DFT results

r²SCAN+rVV10 gives the ligand transfer F* + AlCl(CH3)2 → CH3* + AlFCl(CH3), which hands CH3 to a top Al atom (originally bonded to 5 F) on α-AlF$_{3}$(11$\bar{2}$0) slab (1.39 nm² surface cell) a C-Al separation at the saddle point (bond formed in the reaction) of 2.01 Å, an Al-F separation at the saddle point (bond formed in the reaction) of 1.73 Å, an interatomic Al-C distance in the activated complex (bond cleaved by the reaction) of 2.48 Å, an interatomic F-Al distance in the activated complex (bond cleaved by the reaction) of 1.97 Å and a lower bound on the magnitude of the transition-state imaginary frequency of 167 1/cm.